compound; space group; theory; remark; formation energy [eV/atom]
Nb8SeS3; I4mm, #107; DFT-r2SCAN; doubtful: it includes the strain energy of another functional's geometry; -0.7